GaSc2YN4 (Pmmm) was studied in DFT (r2SCAN) (remark: doubtful), where its mean electron effective mass equals 0.29 m_e.

Within SCAN, CuAu (P-6m2) is found to have a density of states within about 0.2 eV of the Fermi level of 0.298 states/eV per atom and a mean Fermi velocity of 11.35 10⁵ m/s.

BAl3N3Sb (P3m1) was studied in hybrid DFT (HSE06), where its density of states within about 0.2 eV of the Fermi level equals 0.141 states/eV per atom.

Within hybrid DFT (HSE06), Hf3TiAl2C2 (P3m1) is found to have a volume of 16 Å³/atom.